{"formula": "Zr4AlN3 (zirconium aluminum nitride)", "sg": "P63/mmc, hexagonal", "xc": "MACE-MPA-0 (machine-learned potential)", "shear modulus (Hill average) [GPa]": 95.76, "Young's modulus (Hill average) [GPa]": 242.8, "elastic constant C11 [GPa]": 298.4, "elastic constant C12 [GPa]": 106.2, "elastic constant C13 [GPa]": 125.7, "elastic constant C33 [GPa]": 258.6}